Calculated properties

Calculations on an O atom (bonded to 1 In, 1 Ga and 2 Zn; 3.64 Å from the defect) at interstitial H (charge -1; as H on metal; nearest metals Ga at 1.7 Å, Ga at 1.8 Å, In at 2.7 Å, Zn at 3.0 Å and Ga at 3.3 Å) in amorphous In-Ga-Zn oxide (In:Ga:Zn = 2:1:2) with LAK on r2SCAN geometries (remark: such values missed their lab check; a learned potential made the glass; usually not the lowest form at this charge) yield an electric quadrupole coupling constant C_Q of the O-17 nucleus of 2.32 MHz.

Calculations on an O atom (neighbours Ga at 1.85 Å (which has 4 O), Zn at 1.87 Å (3 O), In at 2.27 Å (6 O), In at 2.39 Å (6 O); 3.02 Å from the defect) at an O vacancy (charge 0; the missing O was bonded to 2 Ga and 1 Zn; nearest metals Ga at 1.6 Å, Ga at 1.6 Å, Zn at 2.0 Å, Zn at 3.8 Å and In at 3.8 Å) in amorphous InGaZnO4 with HSE06 on r2SCAN geometries (remark: such values missed their lab check; a learned potential made the glass) yield an electric quadrupole coupling constant C_Q of the O-17 nucleus of 3.31 MHz and a ηQ of 0.35.

Calculations on an O atom (bonded to 1 Ga and 3 Zn; 3.01 Å from the defect) at interstitial H (charge -1; as H on metal; nearest metals Ga at 1.6 Å, Zn at 2.4 Å, Ga at 3.0 Å, Ga at 3.2 Å and Zn at 3.3 Å) in amorphous gallium-zinc oxide (1:1 Ga:Zn) with r²SCAN (remark: such values missed their lab check; a learned potential made the glass; usually not the lowest form at this charge) yield an electric quadrupole coupling constant C_Q of the O-17 nucleus of 3.18 MHz and a ηQ of 0.85.

With LAK on r2SCAN geometries, we obtain for an O atom (bonded to 1 In and 2 Zn; to 1 In, 1 Ga and 2 Zn without the defect; 2.49 Å from the defect) at an O vacancy holding two H (charge +2; as one H on metal and a hydroxyl; the missing O was bonded to 2 In, 1 Ga and 1 Zn; nearest metals Zn at 2.0 Å, Ga at 2.1 Å, In at 2.5 Å, In at 2.9 Å and Ga at 3.2 Å) in amorphous In-Ga-Zn oxide (In:Ga:Zn = 1:2:1) (remark: such values missed their lab check; a learned potential made the glass) an electric quadrupole coupling constant C_Q of the O-17 nucleus of 4.64 MHz.

Calculations on an O atom (bonded to 1 Ga and 2 Zn; to 1 In, 1 Ga and 2 Zn without the defect; 2.75 Å from the defect) at an O vacancy (charge 0; the missing O was bonded to 2 In and 2 Zn; nearest metals In at 1.8 Å, In at 2.2 Å, Zn at 2.4 Å, Zn at 3.0 Å and Zn at 3.4 Å) in amorphous phase of In-Ga-Zn-O with 1:1:4 cation stoichiometry with r²SCAN (remark: such values missed their lab check; a learned potential made the glass; it may ionize in a larger cell; the sign means little, as η is near 1) yield an electric quadrupole coupling constant C_Q of the O-17 nucleus of 3.53 MHz and a ηQ of 0.91.

Calculations on an O atom (bonded to 3 In and 1 Zn at 2.09 to 2.40 Å) in amorphous phase of In-Ga-Zn-O with 4:1:1 cation stoichiometry (non-defective cell, melt-quench realization 2) with r²SCAN (remark: such values missed their lab check; a learned potential made the glass) yield an electric quadrupole coupling constant C_Q of the O-17 nucleus of 3.18 MHz and a ηQ of 0.49.

With HSE06 on r2SCAN geometries, we obtain for an O atom (bonded to 3 In; 3.93 Å from the defect) at interstitial H (charge -1; as a hydroxyl; nearest metals In at 2.3 Å, Zn at 2.5 Å, In at 2.6 Å, Zn at 2.8 Å and In at 2.9 Å) in amorphous phase of In-Ga-Zn-O with 4:2:3 cation stoichiometry (remark: such values missed their lab check; a learned potential made the glass; metals trap two of the electrons, and in HSE06 such forms are almost never as stable as charge +1; includes a lasting rearrangement of the glass) an electric quadrupole coupling constant C_Q of the O-17 nucleus of 3.92 MHz.

With HSE06 on r2SCAN geometries, we obtain for an O atom (bonded to 4 In at 2.11 to 2.26 Å) in amorphous In2O3 (defect-free, quenched sample 1) (remark: such values missed their lab check; a learned potential made the glass) an electric quadrupole coupling constant C_Q of the O-17 nucleus of 1.88 MHz.

Calculations on an O atom (bonded to 3 In and 1 Zn; 2.52 Å from the defect) at an O vacancy holding one H (charge +1; as H on metal; the missing O was bonded to 1 In and 2 Zn; nearest metals Zn at 2.0 Å, Zn at 2.2 Å, In at 2.5 Å, Zn at 3.0 Å and In at 3.1 Å) in amorphous In-Ga-Zn oxide (In:Ga:Zn = 2:1:3) with r²SCAN (remark: such values missed their lab check; a learned potential made the glass; the sign means little, as η is near 1) yield an electric quadrupole coupling constant C_Q of the O-17 nucleus of -1.79 MHz and a ηQ of 0.93.

Calculations on an O atom (bonded to 2 In and 1 Ga; 2.90 Å from the defect) at interstitial H (charge -1; as H on metal; nearest metals In at 1.7 Å, Ga at 2.5 Å, Ga at 2.6 Å, Ga at 3.3 Å and Ga at 3.3 Å) in amorphous phase of In-Ga-Zn-O with 2:2:1 cation stoichiometry with LAK on r2SCAN geometries (remark: such values missed their lab check; a learned potential made the glass; the structure isn't a minimum in HSE06; usually not the lowest form at this charge) yield an electric quadrupole coupling constant C_Q of the O-17 nucleus of 4.80 MHz.